HfSi₂ (Cmcm, no. 63) (C49 (axes c < a < b), (010)-plane shear along [100], relaxed shear with all other stresses zero) was studied in DFT (r2SCAN), where its shortest Hf–Si bond length at peak stress among bonds present in the unstrained crystal equals 2.65 angstrom, its length of the longest original Hf–Si bond at the stress maximum equals 3.53 angstrom, its shortest interatomic distance d(Si–Si) at the highest stress for pairs that were neighbours before straining equals 2.44 angstrom and its longest Si–Si bond length at peak stress (bonds as defined in the unstrained crystal) equals 2.57 angstrom.